{"formula": "Sc4BBi2", "sg": "I4/mmm, No. 139", "xc": "r²SCAN+SOC", "density of states N(E) averaged over approximately EF ± 0.2 eV [states/eV per atom]": 0.680}
{"formula": "La3Au2Si4", "sg": "C2/m", "case": "(010) surface, 4.2 Å film", "xc": "optB88-vdW", "density of states N(E) averaged over approximately EF ± 0.2 eV [states/eV per atom]": 0.512}